When a neutral In-on-Ge antisite (site 3 of 3) in Ba2InGa3Ge4 (space group P-4m2) (30-atom cell) is calculated with TM, the DOS within ~0.4 eV of EF is 0.320 states/eV per atom.
We ran HSE06 on an ultrathin sheet of ordered InSiTe2.5S0.5 (remark: doubtful) and found that its electron affinity χ is 4.3 eV.